Calculated properties

We ran r2SCAN+rVV10 on a 3-atom Rh cluster on hydroxylated α-Al$_2$O$_3$(0001), with 15.3 bridging OH per nm² (energetically preferred flat adsorption geometry) (remark: the flat form isn't level) and found that its closest Rh···Rh contact within the cluster is 2.31 Å, its closest contact with a surface O atom is 2.17 Å, its cluster charge by Bader (QTAIM) partitioning is -0.03 e, its sum of the Hirshfeld spin moments of the cluster atoms is 4.9 μB and its cluster/support interaction energy with the isolated cluster kept at its adsorbed geometry (positive for attraction) is 2.43 eV.
When a 3-atom Rh cluster on bare AlN(10-10) (lowest flat-lying form) is calculated with r2SCAN+rVV10, the closest Rh···Rh contact within the cluster is 2.50 Å, the closest contact with a surface N atom is 2.00 Å, the cluster charge by Bader (QTAIM) partitioning is -0.87 e, the sum of the Hirshfeld spin moments of the cluster atoms is 1.1 μB and the cluster/support interaction energy with the isolated cluster kept at its adsorbed geometry (positive for attraction) is 8.09 eV.
We ran r2SCAN+rVV10 on a 4-atom Rh cluster on α-cristobalite SiO2(101) with 4.9 F per nm² (lowest heaped or upright form) and found that its closest Rh···Rh contact within the cluster is 2.40 Å, its closest contact with a surface F atom is 2.13 Å, its cluster charge by Bader (QTAIM) partitioning is 0.31 e, its sum of the Hirshfeld spin moments of the cluster atoms is 0.1 μB and its cluster/support interaction energy with the isolated cluster kept at its adsorbed geometry (positive for attraction) is 1.46 eV.
When a 2-atom Rh cluster on bare cubic TaN(100), distorted (lowest flat-lying form) is calculated with GGA-PBEsol (remark: a soft, vacancy-free slab, unlike the real crystal), the closest Rh···Rh contact within the cluster is 2.71 Å, the closest contact with a surface N atom is 1.93 Å, the cluster charge by Bader (QTAIM) partitioning is -0.80 e, the sum of the Hirshfeld spin moments of the cluster atoms is 0.0 μB and the cluster/support interaction energy with the isolated cluster kept at its adsorbed geometry (positive for attraction) is 8.30 eV.